First-principles data

LaPd2Si2 (I4/mmm) / DFT-PBEsol / N(E) within ~0.2 eV of EF: 0.520 states/eV per atom